Relaxed structures from a DFT study of the reaction Sn(NMe2)4 → Sn(NMe2)3* + NMe2* (dissociative adsorption) on bare monoclinic ZrO2(-111)

They can include metastable forms, forms that only their symmetry keeps from distorting, and reference structures, such as a clean host or a free molecule. Many lattices were held, and may come from another functional. Learned potentials proposed many of the starting structures, and made any amorphous part.

A slab (8 C, 24 H, 4 N, 72 O, 1 Sn and 36 Zr atoms), relaxed in r2SCAN+rVV10 with the first 36 atoms held:
145
Lattice="11.9703 0 0 -4.9808 11.1149 0 0 0 27.5" pbc="T T F"
O 8.003 3.232 6
O 2.352 6.937 6
O -3.298 10.642 6
O 10.682 0.442 6.446
O 5.031 4.147 6.446
O -0.619 7.852 6.446
O 4.436 0.532 6.537
O -1.214 4.237 6.537
O 5.106 7.942 6.537
O 8.232 0.659 6.926
Zr 9.528 2.347 6.899
O 2.582 4.364 6.926
Zr 3.877 6.052 6.899
O -3.069 8.069 6.926
Zr -1.773 9.757 6.899
O 1.8 2.027 7.142
O 8.12 5.732 7.142
O 2.47 9.437 7.142
Zr 3.832 2.599 7.155
Zr -1.819 6.304 7.155
Zr 4.501 10.009 7.155
Zr 6.307 0.128 7.431
Zr 0.589 0.353 7.428
Zr 0.657 3.833 7.431
Zr 6.909 4.058 7.428
Zr 6.976 7.538 7.431
Zr 1.258 7.763 7.428
O 5.876 2.143 7.948
O 0.226 5.848 7.948
O 6.546 9.553 7.948
O -0.562 2.257 8.149
O 5.758 5.962 8.149
O 0.108 9.667 8.149
O 8.593 3.098 8.498
O 2.943 6.803 8.498
O -2.708 10.508 8.498
O 3.766 2.962 9.148
O -1.875 6.677 9.128
O 4.456 10.37 9.132
O 6.689 0.218 9.512
O 1.049 3.917 9.517
O 7.366 7.627 9.513
O 0.255 0.309 9.735
O 6.557 4.009 9.733
O 0.907 7.717 9.75
Zr 5.528 2.083 10.047
Zr 6.215 9.47 10.042
Zr -0.101 5.776 10.073
O 4.253 0.47 10.212
O -1.403 4.165 10.172
O 4.916 7.881 10.203
Zr -0.272 2.298 10.281
Zr 6.041 6.005 10.282
Zr 0.391 9.715 10.332
Zr 8.619 3.607 10.509
Zr 2.951 7.27 10.509
Zr -2.676 11.031 10.516
O 9.744 1.72 10.599
O 4.093 5.425 10.599
O -1.553 9.143 10.647
Zr 8.454 0.143 10.728
Zr 2.777 3.859 10.801
Zr -2.827 7.518 10.758
O 2.479 9.288 11.035
O 1.781 1.905 11.093
O 8.085 5.591 11.069
O 7.286 1.974 11.288
O 1.647 5.69 11.32
O -3.988 9.405 11.296
O -1.155 6.569 11.642
O 5.253 10.357 11.649
O 4.551 2.941 11.687
O -0.248 2.829 12.304
O 6.076 6.535 12.304
O 0.493 10.25 12.366
O 8.901 3.603 12.625
O 3.259 7.354 12.683
O -2.348 11.108 12.689
O 8.131 0.046 12.827
O 2.454 3.815 12.913
O -3.198 7.454 12.88
Zr 2.193 9.186 13.217
Zr 7.752 5.514 13.337
Zr -3.594 9.488 13.34
Zr 1.443 1.891 13.377
Zr 7.683 2.035 13.366
O 0.804 7.623 13.397
O 0.251 0.195 13.603
O 6.55 3.844 13.638
Zr 2.026 5.85 13.558
Zr 5.22 10.742 13.615
Zr 4.52 3.336 13.657
Zr -1.183 6.994 13.689
Zr -1.207 3.556 13.889
O 0.091 5.261 13.923
Zr 5.178 7.264 13.918
O 5.805 1.479 14.002
O 6.493 8.976 13.954
Zr -0.577 11.015 13.979
O -1.668 9.089 14.134
O 4.032 5.345 14.227
O 9.555 1.654 14.277
O -2.393 5.361 14.314
O 4.043 9.192 14.259
O 3.321 1.798 14.37
O 0.329 2.682 14.822
O 6.7 6.362 14.808
O 1.194 9.809 14.906
N 2.06 6.916 15.856
H 1.398 4.859 15.988
H -2.925 10.569 16.038
N -1.205 7.206 16.123
H 4.158 6.976 16.231
H 8.659 7.07 16.152
H 3.361 8.58 16.174
H -2.679 8.726 16.17
H -0.314 5.293 16.345
Sn 0.401 8.608 16.306
N -0.806 10.692 16.261
C 2.014 5.592 16.524
C 3.237 7.544 16.48
C -2.524 7.726 16.546
H 3.032 5.185 16.566
H 6.101 0.333 16.72
H 2.64 0.949 16.744
C -2.169 10.98 16.719
H 4.794 1.53 16.811
H -1.994 5.417 16.849
C -1.029 5.932 16.848
C 5.06 0.482 17.013
H 1.643 5.66 17.555
H 3.171 7.494 17.575
H -2.617 7.744 17.64
H -2.374 10.574 17.72
H -0.718 6.075 17.89
H 2.744 9.858 17.909
H 4.97 0.322 18.096
N 0.986 8.74 18.271
C 2.071 9.589 18.725
H -0.872 7.997 18.935
H 1.709 10.529 19.172
C -0.057 8.642 19.272
H 2.669 9.071 19.491
H -0.494 9.62 19.545
H 0.346 8.2 20.196

A slab (8 C, 24 H, 4 N, 72 O, 1 Sn and 36 Zr atoms), relaxed in r2SCAN+rVV10 with the first 36 atoms held:
145
Lattice="11.9703 0 0 -4.9808 11.1149 0 0 0 27.5" pbc="T T F"
O 8.003 3.232 6
O 2.352 6.937 6
O -3.298 10.642 6
O 10.682 0.442 6.446
O 5.031 4.147 6.446
O -0.619 7.852 6.446
O 4.436 0.532 6.537
O -1.214 4.237 6.537
O 5.106 7.942 6.537
O 8.232 0.659 6.926
Zr 9.528 2.347 6.899
O 2.582 4.364 6.926
Zr 3.877 6.052 6.899
O -3.069 8.069 6.926
Zr -1.773 9.757 6.899
O 1.8 2.027 7.142
O 8.12 5.732 7.142
O 2.47 9.437 7.142
Zr 3.832 2.599 7.155
Zr -1.819 6.304 7.155
Zr 4.501 10.009 7.155
Zr 6.307 0.128 7.431
Zr 0.589 0.353 7.428
Zr 0.657 3.833 7.431
Zr 6.909 4.058 7.428
Zr 6.976 7.538 7.431
Zr 1.258 7.763 7.428
O 5.876 2.143 7.948
O 0.226 5.848 7.948
O 6.546 9.553 7.948
O -0.562 2.257 8.149
O 5.758 5.962 8.149
O 0.108 9.667 8.149
O 8.593 3.098 8.498
O 2.943 6.803 8.498
O -2.708 10.508 8.498
O 3.763 2.95 9.143
O -1.88 6.66 9.138
O 4.455 10.362 9.133
O 6.688 0.213 9.515
O 1.044 3.918 9.518
O 7.365 7.623 9.516
O 0.25 0.301 9.739
O 6.558 4.007 9.732
O 0.91 7.718 9.75
Zr 5.531 2.076 10.043
Zr 6.216 9.467 10.045
Zr -0.104 5.78 10.076
O 4.258 0.466 10.244
O -1.399 4.169 10.206
O 4.918 7.877 10.218
Zr -0.271 2.29 10.28
Zr 6.041 6 10.281
Zr 0.389 9.713 10.346
Zr 8.617 3.6 10.511
Zr 2.95 7.271 10.504
Zr -2.678 11.017 10.521
O 9.741 1.715 10.586
O 4.086 5.428 10.592
O -1.568 9.141 10.613
Zr 8.457 0.137 10.725
Zr 2.775 3.856 10.788
Zr -2.827 7.52 10.768
O 2.488 9.286 11.039
O 1.782 1.894 11.085
O 8.086 5.582 11.075
O 7.288 1.97 11.29
O 1.642 5.701 11.323
O -3.993 9.393 11.303
O 4.56 2.957 11.658
O -1.103 6.637 11.664
O 5.247 10.353 11.655
O -0.267 2.775 12.304
O 6.061 6.507 12.308
O 0.459 10.122 12.385
O 8.896 3.596 12.632
O 3.196 7.356 12.698
O -2.373 11.084 12.706
O 8.119 0.031 12.827
O 2.433 3.791 12.882
O -3.223 7.426 12.875
Zr 2.181 9.215 13.226
Zr 7.736 5.496 13.343
Zr 1.428 1.861 13.363
Zr 7.678 2.023 13.372
Zr -3.609 9.47 13.358
Zr 2.06 5.791 13.55
O 0.23 0.172 13.628
Zr 4.526 3.299 13.627
Zr 5.206 10.727 13.628
O 6.562 3.817 13.684
Zr -1.228 6.967 13.722
O 0.836 7.612 13.78
O 5.783 1.439 13.935
Zr -1.206 3.54 13.884
O 0.081 5.226 13.858
Zr 5.173 7.253 13.92
O 6.461 8.951 13.94
Zr -0.628 11.004 14.068
O 4.059 5.294 14.151
O -1.721 9.04 14.15
O 9.546 1.632 14.277
O 3.299 1.817 14.321
O 9.562 5.36 14.332
O 4.013 9.185 14.303
O 0.324 2.674 14.818
O 6.684 6.358 14.812
O 1.203 9.858 14.961
H 1.419 4.648 15.935
N 2.303 6.617 15.86
H -3.124 10.675 15.935
N -1.027 7.127 16.138
Sn 0.788 8.224 16.067
H 3.747 8.161 16.159
N -1.036 10.954 16.184
H -0.343 5.12 16.291
H 4.379 6.471 16.276
H -3.106 7.456 16.318
H 2.306 1.165 16.515
H 3.073 4.783 16.534
C 2.104 5.294 16.498
C 3.53 7.143 16.492
H -2.085 8.921 16.487
C 2.576 0.097 16.578
H 5.865 0.494 16.71
C -2.169 7.867 16.72
H -2 5.413 16.818
C -0.984 5.82 16.818
H 4.595 1.726 16.921
C 4.825 0.643 17.006
H 2.845 10.042 17.237
H 1.734 5.374 17.528
H 3.43 7.171 17.585
H -2.607 10.876 17.61
H -2.194 7.746 17.811
H -0.649 5.9 17.861
N 1.325 8.773 17.952
H 4.733 0.387 18.075
C 2.352 9.768 18.175
H 1.945 10.694 18.609
H -0.261 7.786 18.914
H 3.123 9.391 18.867
C 0.464 8.583 19.095
H -0.101 9.493 19.364
H 1.054 8.291 19.978

A slab (8 C, 24 H, 4 N, 72 O, 1 Sn and 36 Zr atoms), relaxed in r2SCAN+rVV10 with the first 36 atoms held:
145
Lattice="11.9703 0 0 -4.9808 11.1149 0 0 0 27.5" pbc="T T F"
O 8.003 3.232 6
O 2.352 6.937 6
O -3.298 10.642 6
O 10.682 0.442 6.446
O 5.031 4.147 6.446
O -0.619 7.852 6.446
O 4.436 0.532 6.537
O -1.214 4.237 6.537
O 5.106 7.942 6.537
O 8.232 0.659 6.926
Zr 9.528 2.347 6.899
O 2.582 4.364 6.926
Zr 3.877 6.052 6.899
O -3.069 8.069 6.926
Zr -1.773 9.757 6.899
O 1.8 2.027 7.142
O 8.12 5.732 7.142
O 2.47 9.437 7.142
Zr 3.832 2.599 7.155
Zr -1.819 6.304 7.155
Zr 4.501 10.009 7.155
Zr 6.307 0.128 7.431
Zr 0.589 0.353 7.428
Zr 0.657 3.833 7.431
Zr 6.909 4.058 7.428
Zr 6.976 7.538 7.431
Zr 1.258 7.763 7.428
O 5.876 2.143 7.948
O 0.226 5.848 7.948
O 6.546 9.553 7.948
O -0.562 2.257 8.149
O 5.758 5.962 8.149
O 0.108 9.667 8.149
O 8.593 3.098 8.498
O 2.943 6.803 8.498
O -2.708 10.508 8.498
O 3.78 2.95 9.132
O -1.884 6.676 9.136
O 4.449 10.362 9.143
O 6.692 0.216 9.514
O 1.038 3.906 9.51
O 7.371 7.632 9.519
O 0.246 0.291 9.741
O 6.569 4.012 9.736
O 0.91 7.729 9.737
Zr 5.547 2.068 10.045
Zr -0.126 5.788 10.06
Zr 6.222 9.473 10.057
O 4.247 0.475 10.222
O -1.4 4.165 10.192
O 4.925 7.885 10.196
Zr -0.277 2.284 10.278
Zr 6.048 6.005 10.288
Zr 0.395 9.714 10.328
Zr 8.621 3.608 10.513
Zr 2.965 7.321 10.503
Zr -2.682 11.001 10.522
O 9.734 1.716 10.589
O 4.099 5.435 10.605
O -1.558 9.143 10.634
Zr 2.797 3.843 10.728
Zr 8.453 0.125 10.754
Zr -2.83 7.528 10.793
O 1.786 1.878 11.075
O 8.094 5.601 11.094
O 2.453 9.305 11.071
O 1.666 5.698 11.243
O 7.296 1.972 11.298
O -4.001 9.389 11.343
O -1.131 6.608 11.65
O 4.578 2.963 11.651
O 5.23 10.348 11.68
O -0.277 2.75 12.301
O 6.075 6.53 12.312
O 0.453 10.259 12.352
O 8.907 3.621 12.641
O 3.271 7.371 12.659
O -2.383 11.041 12.719
O 2.447 3.798 12.805
O 8.105 0.042 12.871
O -3.151 7.479 12.926
Zr 1.405 1.859 13.345
Zr 2.019 5.781 13.326
O 0.85 7.574 13.343
Zr 2.078 9.226 13.331
Zr 7.689 2.058 13.37
Zr 7.759 5.546 13.371
Zr -3.626 9.474 13.439
Zr 4.519 3.381 13.61
O 6.556 3.873 13.643
O 0.216 0.169 13.675
O 0.095 5.194 13.733
Zr -1.117 6.964 13.735
Zr 5.163 10.707 13.661
Zr -1.208 3.544 13.893
Zr 5.133 7.263 13.91
O 6.418 8.954 13.911
O 5.785 1.53 13.952
Zr -0.589 11.103 13.95
O 3.307 1.871 14.243
O 3.921 5.371 14.239
O 9.545 1.654 14.285
O -2.358 5.387 14.359
O -1.752 9.089 14.437
O 3.949 9.165 14.377
O 0.346 2.691 14.801
O 6.656 6.362 14.809
O 0.882 9.822 14.898
H 1.859 7.493 15.597
H 1.482 5.717 15.745
N -0.193 7.003 15.921
H -3.243 7.611 15.988
C 1.236 6.742 16.091
N 3.989 0.095 16.223
H -3.088 10.887 16.167
H 2.386 1.469 16.341
H -0.561 5.024 16.541
Sn -0.531 9.109 16.498
C 2.625 0.442 16.633
H 5.95 0.779 16.603
H 4.692 2.034 16.669
H -1.949 6.11 16.745
H 7.789 8.947 16.683
C -0.869 6.043 16.822
H 2.321 10.168 16.842
C 4.927 0.987 16.914
C -3.446 8.145 16.921
H 1.531 6.752 17.148
H 7.988 7.429 17.565
N -2.251 8.633 17.551
H 2.497 0.357 17.716
H 2.923 8.785 17.764
C 2.219 9.64 17.792
H -0.579 6.201 17.866
H 4.865 0.869 18.003
N 0.856 9.218 18.013
H 2.564 10.306 18.6
C -2.531 9.21 18.846
H -3.388 9.907 18.82
H 1.441 7.527 19.173
C 0.746 8.389 19.192
H -1.669 9.765 19.23
H -0.266 7.996 19.31
H -2.782 8.433 19.588
H 0.99 8.962 20.101

A slab (8 C, 24 H, 4 N, 72 O, 1 Sn and 36 Zr atoms), relaxed in r2SCAN+rVV10 with the first 36 atoms held:
145
Lattice="11.9703 0 0 -4.9808 11.1149 0 0 0 27.5" pbc="T T F"
O 8.003 3.232 6
O 2.352 6.937 6
O -3.298 10.642 6
O 10.682 0.442 6.446
O 5.031 4.147 6.446
O -0.619 7.852 6.446
O 4.436 0.532 6.537
O -1.214 4.237 6.537
O 5.106 7.942 6.537
O 8.232 0.659 6.926
Zr 9.528 2.347 6.899
O 2.582 4.364 6.926
Zr 3.877 6.052 6.899
O -3.069 8.069 6.926
Zr -1.773 9.757 6.899
O 1.8 2.027 7.142
O 8.12 5.732 7.142
O 2.47 9.437 7.142
Zr 3.832 2.599 7.155
Zr -1.819 6.304 7.155
Zr 4.501 10.009 7.155
Zr 6.307 0.128 7.431
Zr 0.589 0.353 7.428
Zr 0.657 3.833 7.431
Zr 6.909 4.058 7.428
Zr 6.976 7.538 7.431
Zr 1.258 7.763 7.428
O 5.876 2.143 7.948
O 0.226 5.848 7.948
O 6.546 9.553 7.948
O -0.562 2.257 8.149
O 5.758 5.962 8.149
O 0.108 9.667 8.149
O 8.593 3.098 8.498
O 2.943 6.803 8.498
O -2.708 10.508 8.498
O 3.766 2.97 9.136
O -1.871 6.658 9.143
O 4.45 10.36 9.132
O 6.689 0.201 9.51
O 1.05 3.926 9.519
O 7.361 7.627 9.514
O 0.249 0.307 9.735
O 6.56 4.024 9.737
O 0.916 7.702 9.741
Zr 6.218 9.479 10.045
Zr 5.524 2.083 10.061
Zr -0.1 5.769 10.057
O 4.25 0.461 10.191
O -1.397 4.181 10.197
O 4.916 7.886 10.221
Zr -0.272 2.299 10.288
Zr 6.042 6.009 10.328
Zr 0.394 9.695 10.277
Zr 8.612 3.616 10.504
Zr 2.968 7.297 10.522
Zr -2.679 11.018 10.513
O 9.748 1.73 10.604
O 4.091 5.437 10.634
O -1.565 9.127 10.59
Zr 8.449 0.139 10.728
Zr 2.817 3.82 10.791
Zr -2.849 7.537 10.754
O 1.773 1.895 11.094
O 8.102 5.602 11.07
O 2.457 9.287 11.076
O 7.316 1.993 11.245
O 1.647 5.684 11.341
O -4.004 9.383 11.299
O 4.516 2.902 11.65
O -1.091 6.644 11.68
O 5.249 10.375 11.65
O -0.247 2.822 12.313
O 0.396 10.164 12.301
O 6.101 6.557 12.351
O -2.393 11.031 12.641
O 8.921 3.664 12.66
O 3.267 7.332 12.723
O 8.097 0.094 12.805
O 2.496 3.773 12.924
O -3.196 7.453 12.871
Zr 7.668 2.075 13.327
O 6.498 3.872 13.329
Zr 7.723 5.524 13.33
Zr 2.076 9.27 13.346
Zr 1.438 1.842 13.378
Zr 2.02 5.765 13.437
Zr -3.609 9.47 13.372
O 0.238 0.166 13.65
Zr 5.188 10.79 13.61
O 5.745 1.494 13.738
Zr 4.531 3.267 13.734
Zr -1.161 7.001 13.661
O 0.884 7.578 13.677
Zr -1.193 3.555 13.909
O 0.092 5.247 13.908
O 6.453 8.938 13.946
Zr -0.537 10.958 13.89
Zr 5.064 7.399 13.95
O 9.57 1.665 14.24
O 3.976 9.284 14.244
O -1.753 9.064 14.283
O 3.293 1.684 14.358
O 3.897 5.37 14.443
O -2.375 5.457 14.381
O 0.333 2.659 14.811
O 1.014 10.102 14.801
O 6.53 6.114 14.896
H 7.556 3.664 15.531
H 7.081 1.93 15.793
N 5.491 3.323 15.914
H 2.537 7.524 15.989
C 6.901 2.983 16.086
H 1.997 5.547 16.096
N 4.652 7.514 16.217
H 4.975 1.367 16.507
Sn 5.113 5.412 16.507
C 3.314 7.943 16.638
H 3.226 9.032 16.571
H 5.54 9.396 16.57
H 3.685 2.565 16.748
H 1.765 3.9 16.703
H 6.653 8.01 16.682
C 4.759 2.403 16.808
H 8.18 5.362 16.753
C 5.641 8.353 16.905
C 2.071 4.922 16.993
H 7.211 3.053 17.136
N 3.382 5.003 17.586
H 1.302 5.306 17.686
H 3.091 7.615 17.66
H 5.086 2.517 17.848
C 7.918 5.655 17.77
H 8.258 6.701 17.893
N 6.503 5.512 18.029
H 5.493 8.339 17.991
H 8.514 5.045 18.469
H 2.955 3.29 18.778
C 3.392 4.302 18.852
H 4.404 4.191 19.243
C 6.151 6.106 19.304
H 5.072 6.248 19.399
H 6.627 7.093 19.44
H 2.799 4.846 19.608
H 6.48 5.477 20.148

A slab (8 C, 24 H, 4 N, 72 O, 1 Sn and 36 Zr atoms), relaxed in r2SCAN+rVV10 with the first 36 atoms held:
145
Lattice="11.9703 0 0 -4.9808 11.1149 0 0 0 27.5" pbc="T T F"
O 8.003 3.232 6
O 2.352 6.937 6
O -3.298 10.642 6
O 10.682 0.442 6.446
O 5.031 4.147 6.446
O -0.619 7.852 6.446
O 4.436 0.532 6.537
O -1.214 4.237 6.537
O 5.106 7.942 6.537
O 8.232 0.659 6.926
Zr 9.528 2.347 6.899
O 2.582 4.364 6.926
Zr 3.877 6.052 6.899
O -3.069 8.069 6.926
Zr -1.773 9.757 6.899
O 1.8 2.027 7.142
O 8.12 5.732 7.142
O 2.47 9.437 7.142
Zr 3.832 2.599 7.155
Zr -1.819 6.304 7.155
Zr 4.501 10.009 7.155
Zr 6.307 0.128 7.431
Zr 0.589 0.353 7.428
Zr 0.657 3.833 7.431
Zr 6.909 4.058 7.428
Zr 6.976 7.538 7.431
Zr 1.258 7.763 7.428
O 5.876 2.143 7.948
O 0.226 5.848 7.948
O 6.546 9.553 7.948
O -0.562 2.257 8.149
O 5.758 5.962 8.149
O 0.108 9.667 8.149
O 8.593 3.098 8.498
O 2.943 6.803 8.498
O -2.708 10.508 8.498
O 3.764 2.97 9.136
O -1.872 6.657 9.143
O 4.45 10.359 9.133
O 6.688 0.201 9.51
O 1.05 3.925 9.52
O 7.36 7.626 9.514
O 0.249 0.307 9.736
O 6.559 4.023 9.737
O 0.915 7.701 9.742
Zr 6.217 9.478 10.045
Zr 5.523 2.083 10.06
Zr -0.099 5.768 10.058
O 4.251 0.46 10.195
O -1.396 4.18 10.201
O 4.915 7.886 10.224
Zr -0.272 2.299 10.289
Zr 6.042 6.009 10.328
Zr 0.393 9.695 10.277
Zr 8.612 3.615 10.503
Zr 2.966 7.295 10.523
Zr -2.68 11.017 10.514
O 9.748 1.729 10.602
O 4.09 5.437 10.634
O -1.567 9.127 10.587
Zr 8.449 0.138 10.728
Zr 2.816 3.821 10.795
Zr -2.849 7.537 10.754
O 1.774 1.895 11.097
O 8.103 5.6 11.07
O 2.455 9.287 11.075
O 7.315 1.992 11.244
O 1.646 5.682 11.345
O -4.005 9.382 11.298
O 4.516 2.902 11.65
O -1.09 6.648 11.679
O 5.25 10.375 11.651
O -0.251 2.811 12.315
O 0.388 10.151 12.303
O 6.102 6.553 12.351
O -2.395 11.029 12.642
O 8.92 3.663 12.659
O 3.259 7.334 12.718
O 8.096 0.091 12.804
O 2.498 3.773 12.932
O -3.196 7.451 12.871
Zr 7.668 2.073 13.326
O 6.499 3.867 13.34
Zr 7.728 5.519 13.326
Zr 2.072 9.266 13.343
Zr 1.436 1.838 13.376
Zr 2.019 5.767 13.447
Zr -3.611 9.468 13.373
Zr 5.188 10.785 13.61
O 0.237 0.164 13.656
O 5.743 1.487 13.728
Zr 4.534 3.256 13.734
Zr -1.162 6.997 13.661
O 0.884 7.575 13.69
Zr -1.194 3.552 13.911
O 0.087 5.242 13.895
Zr 5.057 7.394 13.945
O 6.452 8.936 13.945
Zr -0.54 10.952 13.894
O 9.568 1.663 14.242
O 3.974 9.277 14.239
O -1.758 9.063 14.288
O 3.291 1.679 14.362
O 3.906 5.394 14.433
O -2.376 5.457 14.38
O 0.334 2.66 14.812
O 1.017 10.103 14.801
O 6.535 6.11 14.895
H 7.516 3.765 15.583
H 7.126 1.993 15.744
N 5.462 3.293 15.918
H 2.432 3.849 15.97
C 6.889 3.022 16.084
H 2.588 7.231 16.19
N 4.691 7.516 16.223
H 3.112 8.917 16.361
H 5.083 1.316 16.537
H 1.556 5.311 16.474
Sn 5.134 5.407 16.485
C 3.338 7.886 16.649
H 6.667 8.162 16.587
H 5.436 9.442 16.657
C 4.784 2.337 16.822
H 3.704 2.412 16.754
C 2.212 4.482 16.835
H 7.993 6.415 16.806
C 5.65 8.392 16.904
H 7.188 3.039 17.14
H 1.574 3.873 17.494
N 3.394 4.929 17.513
H 3.223 7.801 17.734
H 8.592 5.071 17.785
C 7.885 5.924 17.775
H 5.084 2.491 17.865
N 6.522 5.5 17.997
H 5.593 8.278 17.994
H 8.22 6.622 18.562
C 3.09 5.506 18.803
H 2.256 6.228 18.76
H 7.107 3.841 19.199
C 6.402 4.696 19.191
H 3.956 6.032 19.216
H 5.394 4.293 19.303
H 2.797 4.728 19.529
H 6.627 5.289 20.094

A slab (8 C, 24 H, 4 N, 72 O, 1 Sn and 36 Zr atoms), relaxed in r2SCAN+rVV10 with the first 36 atoms held:
145
Lattice="11.9703 0 0 -4.9808 11.1149 0 0 0 27.5" pbc="T T F"
O 8.003 3.232 6
O 2.352 6.937 6
O -3.298 10.642 6
O 10.682 0.442 6.446
O 5.032 4.147 6.446
O -0.619 7.852 6.446
O 4.436 0.532 6.537
O -1.214 4.237 6.537
O 5.106 7.942 6.537
O 8.232 0.659 6.926
Zr 9.528 2.347 6.899
O 2.582 4.364 6.926
Zr 3.877 6.052 6.899
O -3.069 8.069 6.926
Zr -1.773 9.757 6.899
O 1.8 2.027 7.142
O 8.12 5.732 7.142
O 2.47 9.437 7.142
Zr 3.832 2.599 7.155
Zr -1.819 6.304 7.155
Zr 4.501 10.009 7.155
Zr 6.307 0.128 7.431
Zr 0.589 0.353 7.428
Zr 0.657 3.833 7.431
Zr 6.909 4.058 7.428
Zr 6.976 7.538 7.431
Zr 1.258 7.762 7.428
O 5.876 2.143 7.948
O 0.226 5.848 7.948
O 6.546 9.553 7.948
O -0.562 2.257 8.149
O 5.758 5.962 8.149
O 0.108 9.667 8.149
O 8.593 3.098 8.498
O 2.943 6.803 8.498
O -2.708 10.508 8.498
O 3.78 2.951 9.132
O -1.885 6.675 9.135
O 4.449 10.362 9.143
O 6.692 0.216 9.515
O 1.038 3.906 9.51
O 7.371 7.632 9.519
O 0.246 0.291 9.742
O 6.569 4.012 9.737
O 0.91 7.729 9.737
Zr 5.546 2.068 10.046
Zr -0.126 5.788 10.06
Zr 6.221 9.473 10.058
O 4.247 0.475 10.222
O -1.4 4.165 10.193
O 4.924 7.885 10.196
Zr -0.276 2.284 10.278
Zr 6.048 6.005 10.288
Zr 0.395 9.714 10.328
Zr 8.621 3.608 10.514
Zr 2.965 7.321 10.504
Zr -2.683 11.001 10.523
O 9.735 1.715 10.59
O 4.099 5.435 10.607
O -1.558 9.143 10.635
Zr 2.797 3.843 10.728
Zr 8.453 0.125 10.755
Zr -2.831 7.529 10.792
O 1.786 1.877 11.075
O 8.094 5.6 11.094
O 2.453 9.305 11.072
O 1.666 5.698 11.243
O 7.296 1.972 11.298
O -4.002 9.389 11.344
O -1.133 6.607 11.648
O 4.578 2.962 11.651
O 5.229 10.347 11.681
O -0.277 2.748 12.302
O 6.075 6.532 12.312
O 0.453 10.261 12.352
O 8.908 3.62 12.641
O 3.271 7.371 12.66
O -2.383 11.041 12.721
O 2.447 3.799 12.804
O 8.105 0.043 12.871
O -3.152 7.478 12.927
Zr 1.406 1.859 13.345
Zr 2.019 5.781 13.326
O 0.849 7.574 13.342
Zr 2.078 9.226 13.329
Zr 7.689 2.058 13.372
Zr 7.759 5.546 13.372
Zr -3.626 9.473 13.44
Zr 4.519 3.382 13.611
O 6.556 3.873 13.641
O 0.216 0.169 13.673
O 0.094 5.192 13.729
Zr -1.118 6.961 13.733
Zr 5.162 10.708 13.662
Zr -1.208 3.543 13.893
Zr 5.133 7.263 13.911
O 6.418 8.955 13.918
Zr -0.588 11.106 13.95
O 5.785 1.531 13.957
O 3.307 1.874 14.244
O 3.921 5.371 14.24
O 9.545 1.653 14.286
O -2.359 5.385 14.36
O -1.751 9.085 14.437
O 3.948 9.166 14.377
O 0.347 2.692 14.801
O 6.655 6.362 14.809
O 0.88 9.822 14.895
H 1.861 7.482 15.587
H 1.481 5.706 15.738
N -0.192 6.994 15.915
H -3.24 7.605 15.986
C 1.237 6.733 16.083
H -3.097 10.862 16.139
N 3.976 0.087 16.22
H 2.359 1.446 16.333
H -0.557 5.015 16.538
Sn -0.531 9.103 16.486
C 2.606 0.419 16.618
H 5.928 0.778 16.63
H 4.665 2.029 16.674
H -1.946 6.101 16.744
H 7.783 8.918 16.71
C -0.866 6.035 16.818
H 2.319 10.173 16.814
C 4.899 0.983 16.924
C -3.438 8.124 16.928
H 1.534 6.743 17.138
N -2.244 8.623 17.549
H 8.014 7.392 17.57
H 2.465 0.322 17.7
H 2.932 8.789 17.727
C 2.225 9.641 17.762
H -0.573 6.194 17.862
H 4.819 0.866 18.012
N 0.865 9.213 17.991
H 2.573 10.305 18.572
C -2.514 9.191 18.848
H -3.379 9.879 18.835
H 1.467 7.524 19.145
C 0.765 8.381 19.167
H -1.654 9.752 19.225
H -0.243 7.98 19.287
H -2.75 8.408 19.591
H 1.007 8.953 20.079
